{"formula": "silicon", "case": "Scᵢ defect, charge 0, spin 3/2, about Td symmetry, nucleus: Si with 4 Si at 2.35 to 2.36 Å, 8.06 Å from the atom with the most spin, mean of 24 alike", "xc": "PBEsol on HSE06 geometries", "remark": "the ground state is unsure; sensitive to the k-mesh; the isotropic part lacks core polarization", "²⁹Si isotropic hyperfine coupling constant [MHz]": -4.63, "²⁹Si anisotropic hyperfine parameter b (with A∥ = a + 2b) [MHz]": -0.06}
{"formula": "4H-SiC", "sg": "P63mc", "case": "O on C's site next to O on C's site, 4H polytype, charge -1, spin 1/2, on the hexagonal site of C and the hexagonal site of C, about C1 symmetry, nucleus: Si with 1 O at 1.86 Å and 3 C at 1.92 to 1.94 Å, with the most spin", "xc": "DD-PBE0 on HSE06 geometries", "remark": "the isotropic part lacks core polarization", "²⁹Si isotropic hyperfine coupling constant [MHz]": -248, "²⁹Si anisotropic hyperfine parameter b (with A∥ = a + 2b) [MHz]": -23.3}
{"formula": "β-Si3N4", "sg": "P63/m", "case": "interstitial C, charge +3, spin 1/2, about Cs symmetry, nucleus: Si with 4 N at 1.72 to 1.75 Å, 4.32 Å from the atom with the most spin", "xc": "DFT-HSE06", "remark": "the isotropic part lacks core polarization", "²⁹Si isotropic hyperfine coupling constant [MHz]": -14.0, "²⁹Si anisotropic hyperfine parameter b (with A∥ = a + 2b) [MHz]": -1.61}
{"formula": "α-quartz SiO2", "sg": "P3221", "case": "B on Si's site, charge 0, spin 1/2, about C1 symmetry, nucleus: Si with 4 O at 1.61 to 1.62 Å, 4.18 Å from the atom with the most spin", "xc": "DFT-HSE06", "remark": "the isotropic part lacks core polarization", "²⁹Si isotropic hyperfine coupling constant [MHz]": 1.07, "²⁹Si anisotropic hyperfine parameter b (with A∥ = a + 2b) [MHz]": -0.18}